Simulation summary

Q: What does DFT (PBEsol) give for randomly placed Sb atoms on Rh sites in Rh (Fm-3m) (12.0 per 100 lattice sites)?
A: The d_min(Sb–Sb) is 2.85 Å, the shortest Sb–Rh distance is 2.55 Å and the d_min(Rh–Rh) is 2.58 Å.